Simulation summary

At the DFT (r2SCAN) level, a Ga atom (bonded to 4 O at 1.84 to 1.88 Å) (the higher in coupling of 2 such) in amorphous In-Ga oxide (In:Ga = 1:5) (defect-free, quenched sample 6) (remark: such values missed their lab check; a learned potential made the glass) shows a ⁷¹Ga NMR quadrupolar coupling parameter C_Q of 19.3 MHz and an electric-field-gradient (EFG) asymmetry η of 0.44.
According to DFT (r2SCAN), a Ga atom (bonded to 4 O; 2.60 Å from the defect) at an O vacancy (charge +2; the missing O was bonded to 2 Ga and 2 Zn; nearest metals Zn at 2.1 Å, Ga at 2.5 Å, Ga at 2.6 Å, Ga at 2.6 Å and Zn at 2.7 Å) in a-GaZnO (Ga:Zn = 1:2) (remark: such values missed their lab check; a learned potential made the glass) has a ⁷¹Ga NMR quadrupolar coupling parameter C_Q of 12.2 MHz and an electric-field-gradient (EFG) asymmetry η of 0.44.